DFT results

Calculations on the calcium nickel oxide CaNi₂O₄ (space group I4₁/amd) with r2SCAN+U yield a mean Bader charge on calcium atoms of 1.57 e, a mean Bader charge on nickel atoms of 1.44 e and a mean Bader charge on oxygen atoms of -1.11 e.
With r²SCAN, we obtain for the barium gallium fluoride BaGaF₅ (space group C2/c) a ΔHf of -3.45 eV/atom.
With r2SCAN+rVV10, we obtain for the 151Eu Mössbauer spectrum of CH₄EuNaO₇P₂ (space group P2₁/c) a europium isomer shift referenced to EuF₃ of 1.2 mm/s.
Calculations on the sodium ruthenium chloride NaRuCl₅ (space group C2/c) with r2SCAN+rVV10 yield a hole effective mass mh* at 18° to the [101̄] axis of 3.8 m_e, a hole effective mass mh* at 10° to the [101] axis of 6.8 m_e and a mh* along b of 12 m_e.